According to r²SCAN, PdCrS2 (P63/mmc) has a resistivity times mean free path along worst axis of 40.4 ×10⁻¹⁶ Ω m².
According to r²SCAN, Y3Ru2Zn9 (Immm) has a resistivity times mean free path along worst axis of 27.9 ×10⁻¹⁶ Ω m².
According to r²SCAN, Zr3FeRu2 (P4/mmm) has a resistivity times mean free path along worst axis of 35.7 ×10⁻¹⁶ Ω m².
According to r²SCAN, Ag6AuIn (P4/mmm) has a resistivity times mean free path along worst axis of 11.2 ×10⁻¹⁶ Ω m².
According to r²SCAN, Sc5O6 (C2/m) has a resistivity times mean free path along worst axis of 16.1 ×10⁻¹⁶ Ω m².
At the r²SCAN level, La3Pt2Sn3 (Cmcm) shows a resistivity times mean free path along worst axis of 64.5 ×10⁻¹⁶ Ω m².
At the r²SCAN level, TaNi2Rh (Amm2) shows a resistivity times mean free path along worst axis of 57.8 ×10⁻¹⁶ Ω m².
According to r²SCAN, Mg5Rh4Ag (P4/mmm) has a resistivity times mean free path along worst axis of 16.5 ×10⁻¹⁶ Ω m².
At the r²SCAN level, Zn3Al9S16 (R3m) shows a resistivity times mean free path along worst axis of 87.4 ×10⁻¹⁶ Ω m².
At the r²SCAN+rVV10 level, Y6AlTe5 (C2/m) shows a resistivity times mean free path along worst axis of 25.1 ×10⁻¹⁶ Ω m².
According to r²SCAN, Zr2TiInC (P4/mmm) has a resistivity times mean free path along worst axis of 23.0 ×10⁻¹⁶ Ω m² and a spin polarisation of current of -49 %.
According to r²SCAN, Ti2PtCu2AuZn2 (P-4m2) has a resistivity times mean free path along worst axis of 13.9 ×10⁻¹⁶ Ω m².
At the r²SCAN level, Y3CuSe2 (C2/m) shows a resistivity times mean free path along worst axis of 40.5 ×10⁻¹⁶ Ω m².
According to r²SCAN, Zr2NiIr2CuAl2 (P-4m2) has a resistivity times mean free path along worst axis of 27.9 ×10⁻¹⁶ Ω m².
According to r²SCAN, La2MgCo (C2/m) has a resistivity times mean free path along worst axis of 34.3 ×10⁻¹⁶ Ω m².
At the r²SCAN level, CaFe4Sn6 (I-42m) shows a resistivity times mean free path along worst axis of 80.0 ×10⁻¹⁶ Ω m².
At the r²SCAN+rVV10 level, Li4Sr3Sb4 (Immm) shows a resistivity times mean free path along worst axis of 958 ×10⁻¹⁶ Ω m².
At the r²SCAN level, YNi2RuGa4 (R-3m) shows a resistivity times mean free path along worst axis of 44.4 ×10⁻¹⁶ Ω m².
At the r²SCAN level, Tb (P63/mmc) shows a resistivity times mean free path along worst axis of 51.8 ×10⁻¹⁶ Ω m².
According to r²SCAN, Ti3WGa2 (P4/mmm) has a resistivity times mean free path along worst axis of 45.1 ×10⁻¹⁶ Ω m² and a spin polarisation of current of -7 %.
At the r²SCAN level, Nb2CoB2 (P4/mbm) shows a resistivity times mean free path along worst axis of 20.8 ×10⁻¹⁶ Ω m² and a spin polarisation of current of 3 %.
At the r²SCAN+rVV10 level, Ca6RhPt (Amm2) shows a resistivity times mean free path along worst axis of 33.7 ×10⁻¹⁶ Ω m².
At the r²SCAN+rVV10 level, Ca4Ru (Ibam) shows a resistivity times mean free path along worst axis of 20.1 ×10⁻¹⁶ Ω m².
At the r²SCAN level, CoRh2Zn (P4/mmm) shows a resistivity times mean free path along worst axis of 14.7 ×10⁻¹⁶ Ω m² and a spin polarisation of current of 40 %.